Calculated properties

VRu$_{3}$H$_{3}$ (space group P3m1, #156) / r2SCAN / shear modulus 171 GPa / Young's modulus 427 GPa